Simulation summary

monoclinic CdIn2GeSbAs3 [Cm], ε_[010] = -0.75%, uniaxial / B3LYP+SOC / cell volume per atom: 29.8 Å3/atom
Al3GaP2As2 [Amm2], -0.8% uniaxial strain along [100] / HSE / calculated Eg^dir: 2.138 eV
hexagonal BaPdO3 (barium palladium oxide) [P6_3mc], ε_[11-20] = +2.4%, uniaxial / QSGW / calculated Eg^dir: 4.216 eV
hexagonal intermetallic YCd2 [P6/mmm] / HSE / N(E) within ~0.2 eV of EF: 0.613 states/eV per atom / average Fermi velocity: 6.086 10⁵ m/s
rhombohedral Hg3ZnTe4 (mercury zinc telluride) [R3m] / PBEsol+D3(BJ) (remark: without LO-TO splitting) / ω_max(Γ): 190 cm⁻¹
rhombohedral Pb3CdSe2Te2 [R3m] / GGA-PBEsol (remark: without LO-TO splitting) / ω_max(Γ): 140 cm⁻¹
orthorhombic Y2ScInN4 (yttrium scandium indium nitride) [Cmmm], (001) in-plane biaxial strain of +2.4%, no out-of-plane cell relaxation / PBE0 / calculated band gap: 2.49 eV
hexagonal intermetallic PdNi5 [P-6m2] / HSE (remark: doubtful) / cell volume per atom: 12.2 Å3/atom
tetragonal InGa2Al2P5 (indium gallium aluminum phosphide) [I-4m2] / r²SCAN+D3(BJ)-ATM+SOC / hole eff. mass (directional harmonic avg.): 0.324 m₀
Fe2CoNiPd4P4 [I-42m], +6.75% shear strain between [100] and [001] / MACE-MPA-0 (machine-learned potential) / lowest q = 0 optical phonon frequency ν_opt (minus sign if imaginary): 66.59 cm⁻¹
cubic BeTe (beryllium telluride) [F-43m], ε_[001] = -1%, uniaxial / GGA-PBEsol / elastic strain energy: 0.541 meV/atom / applied uniaxial stress (σ > 0 for tension): -0.757 GPa
rhombohedral Rb2AuBr (rubidium gold bromide) [R3m] / GGA-PBEsol / lowest q = 0 optical phonon frequency ν_opt (minus sign if imaginary): 46.04 cm⁻¹ / direction-averaged optical dielectric constant: 3.233 / long-wavelength refractive index n∞ averaged over polarisation directions: 1.798 / signed birefringence (nε − nω): -0.007
trigonal MgTlSbCl6 [P312] / GGA-PBEsol / lowest q = 0 optical phonon frequency ν_opt (minus sign if imaginary): 28.17 cm⁻¹ / direction-averaged optical dielectric constant: 3.703 / long-wavelength refractive index n∞ averaged over polarisation directions: 1.924
Ca2PdZnP2 [P-6m2] / MS1 / N(E) within ~0.2 eV of EF: 0.393 states/eV per atom
rhombohedral Ti3Si4C7 [R3m] / PET-OMat-S (machine-learned potential) / ΔEf: -0.13 eV per atom
YNbO4 [P2/c], at 5 GPa / GGA-PBEsol / lowest q = 0 optical phonon frequency ν_opt (minus sign if imaginary): 149.4 cm⁻¹ / direction-averaged optical dielectric constant: 5.034 / long-wavelength refractive index n∞ averaged over polarisation directions: 2.244